Simulation summary

MoN2 (P63/mmc), at 2.5 GPa
functional: r2SCAN
change in volume: -0.728 %

CaPdAl6 (P4/mmm)
functional: HSE06
computed band gap: 0.00 eV

Ca8CoPt (Fm-3m)
functional: MACE-MPA-0 (machine-learned potential)
formation energy: -0.14 eV/atom

KMg4P3 (P4/mmm)
functional: AM05
mean electron effective mass: 0.38 m_e